Q: What does MACE-MPA-0 (machine-learned potential) give for orthorhombic ordered Mo0.5W0.5Au2 (space group Amm2)?
A: The mixing enthalpy with respect to Cmcm MoAu2 and Cmcm WAu2 is -5.363 meV per atom.